LAK on r2SCAN geometries run on amorphous InGaZnO4, O atom (bonded to 1 In, 1 Ga and 2 Zn; 3.23 Å from the defect) at interstitial H (charge -1; as a hydroxyl; nearest metals Ga at 2.4 Å, Ga at 2.5 Å, Zn at 2.8 Å, Ga at 2.9 Å and Ga at 3.1 Å) (remark: such values missed their lab check; a learned potential made the glass; metals trap two of the electrons, and in HSE06 such forms are almost never as stable as charge +1) finished: NQCC C_Q for ¹⁷O = 1.99 MHz